Simulation summary

binary-encounter-Bethe (BEB) theory on Hartree-Fock orbitals with an ωB97M-V threshold gives gaseous Y(NH2)3 (name: triamidoyttrium) (remark: not checked against measurements; Hartree-Fock's electronic state may differ from DFT's) a total ionisation cross section σ$_{ion}$ for 70 eV electrons of 12.6 Å², a total ionisation cross section σ$_{ion}$ for 100 eV electrons of 12.3 Å², a total ionisation cross section σ$_{ion}$ for 200 eV electrons of 9.83 Å², a total ionisation cross section σ$_{ion}$ for 500 eV electrons of 5.81 Å² and a total ionisation cross section σ$_{ion}$ for 1000 eV electrons of 3.53 Å².
r2SCAN+rVV10 gives bis(ethylcyclopentadienyl)ruthenium adsorbed on a full inhibitor layer of benzotriazole (bound by benzotriazole → C6H5N3*; 1.9 per nm²), less one molecule per cell, on bare Ru(0001) (1.57 nm² cell) a d$_{min}$(C_molecule–Ru_surface) of 2.17 Å, a shortest Ru(molecule)–Ru(surface) distance of 2.56 Å, a Δz of the precursor's Ru from the undisturbed layer's top heavy atom, positive above it of -0.1 Å and a net Bader charge of the adsorbed molecule of -0.42 e.
LDA on r2SCAN+rVV10 geometries gives a free-standing (001) slab of polar orthorhombic (Pca21) Hf$_{0.5}$Zr$_{0.5}$O$_{2}$ with 6 cation layers (polar axis c, Hf and Zr in alternate planes, with 2 × (F⁻ added on the positive face and O replaced by F on the negative face) per 26 Å² cell, faces named by its polarization as cut) (remark: not checked against measurements; the film left that phase as it relaxed, and what it became depends on the search; rough, as the bare film leaves this phase) an energy change relative to the clean slab per surface charge pair added, with HF uptake and H$_{2}$O release (negative if favourable) of -3.324 eV.
rev-vdW-DF2 on r2SCAN+rVV10 geometries gives the reaction Y-O + HF → Y-F + H-O of one molecule with one Y-O bond in glassy Y$_{2}$Si$_{2}$O$_{7}$ (single representative site, r(Y–O) = 2.22 Å, 7 O on the attacked Y, 1 Si + 2 Y on the leaving O, angles to the bond 100°/131°) (remark: the same calculation in r2SCAN+rVV10 missed its lab check on reaction energies; a learned potential made the glass; other bonds change too; the search is unsure in glasses with a metal; the molecule falls apart with no barrier; the attacked bond doesn't fully break) a ΔE$_{r}$ with respect to the isolated gas molecule and the empty glass host (exothermic if < 0) of -0.43 eV.
RPBE//r2SCAN+rVV10 gives the etch step (*O)2Si(OH)2 + H2O(g) + H2O(g) → (*O)Si(OH)3 + *OH + H2O(g) (H2O breaking the Si-O back bond, with a second H2O as the proton's relay; once the site has reacted with 1 H2O) on α-cristobalite SiO$_{2}$(101) with a single-silanol density of 4.9 × 10^14 cm⁻² (1.63 nm² surface cell) (remark: not checked against measurements) a co-adsorption energy of both molecules before reaction (negative if bound) of -0.70 eV, a ΔE$_{rxn}$ (separated reactants → separated products) of 0.26 eV, a minimum ΔE$_{rxn}$ over the sites sampled (separated reactants → separated products) of 0.16 eV, an energy change from the separated reactants to the products as adsorbed, desorption not included of -0.01 eV and a reaction energy of the product desorption step of 0.28 eV.
scalar-relativistic r2SCAN predicts that an isolated pair of neutral Sc and Re atoms (lowest electronic state found, spin-unrestricted) has a 2M_S at R = 0.7 Å of 0.00, a 2M_S at R = 0.8 Å of 0.00, a 2M_S at R = 0.9 Å of 0.00, a 2M_S at R = 1 Å of 0.00, a 2M_S at R = 1.1 Å of 0.00 and a 2M_S at R = 1.2 Å of 0.00.
r2SCAN+SOC gives 3R-Ta$_{2}$CS$_{2}$ (geometry optimized at the r²SCAN level) (remark: without dispersion, so weakly bound layers or chains may lie too far apart) a product of bulk resistivity and electron mean free path for current along a, with constant mean free path of 13.7 ×10⁻¹⁶ Ω m², a ρ₀λ product along c (constant mean free path approximation) of 294 ×10⁻¹⁶ Ω m² and a resistivity × mean free path (constant MFP, based on direction-averaged conductivity) of 20.0 ×10⁻¹⁶ Ω m².
DFT-PBEsol gives interstitial H in a stack of amorphous HfO2 between TiN(001) electrodes with 5.2 more O per nm² (3.2 Å inside the electrode from interface 1, 8.6×10¹³ per cm²) (remark: one site in one model; not checked against measurements) a formation energy at the metal gate Fermi level, chemical potential from H$_{2}$ molecules of 2.06 eV.
RPBE predicts that Cl impurity at the Σ7 (321)[$\bar{1}$11] symmetric tilt grain boundary of face-centered cubic Cu (one segregated atom for every 0.96 nm² of boundary) (remark: only its sign in r2SCAN was checked against measurements) has a change in Griffith work of interfacial separation per solute atom (Rice-Wang, negative if embrittling), solute at the energetically preferred site on either fracture surface of -2.87 eV.
r2SCAN + Boltzmann transport with electron-phonon scattering gives Nb [Im-3m] (remark: the phonons aren't converged) a ρ$_{ph}$(295 K) of 19.6 micro-ohm cm and an EMFP at 295 K (ρλ product / phonon-limited resistivity) of 2.02 nm.
RPBE//rev-vdW-DF2 predicts that the reaction AlH2(Cp)* → AlH2* + (Cp)* on Al-terminated γ-TiAl(110) (remark: a bond is so stretched that an adsorbate may be little more than its pieces) has a reaction barrier measured from the adsorbed reactant of 0.70 eV.
PBE0-D3(BJ)//ωB97X-D3(BJ) gives ion-pair production in the gas phase (e + SbO$_{2}$Cl → SbO$_{2}$⁺ + Cl⁻ + e) (remark: not checked against measurements; a ground state's spin is unsure) a 0 K thermochemical threshold energy of 8.95 eV.
r2SCAN with HSE06 band edges gives an iron interstitial defect in ZnInGaO$_{4}$ [R3m] (optimal growth conditions for doping, Fe at 0 eV on a chemical-potential scale where the pure element is 0) (remark: a lower state may be missing; the guest may have taken a host atom's site; an unsure finite-size correction; not checked against measurements) an E$_{form}$ at the VBM (q = +3) of -4.92 eV and an E$_{form}$ (E$_{F}$ at midgap) of -0.38 eV.
B2GP-PLYP-D3(BJ)//ωB97X-D3(BJ) gives the gas-phase dissociation AlCl3(AsH3) → AlCl2(AsH3) + Cl (remark: not checked against measurements) a 0 K bond dissociation energy of 5.15 eV.
DFT-r2SCAN gives H$_\text{i}$ diffusion in VN [P$\bar{6}$m2] (highest-lying saddle-point configuration for hydrogen migration in the [001] direction, 1-fold coordinated by nitrogen) a q$_{Bader}$(H) of 0.37 e and a QTAIM atomic basin volume of H of 1.4 Å³.
DFT-r2SCAN gives the bcc W(110)/CsCl-type RuAl(110) interface (sequence from the lowest layer up, 11:6 near-coincidence of surface cells, strains within 0.9%, 9° rotation between one crystal's close-packed rows and the next's) (remark: an idealized interface) a net Bader charge of the lower W normalized to interface area of 0.0 e/nm² and an upper-RuAl net Bader charge per unit area of 0.0 e/nm².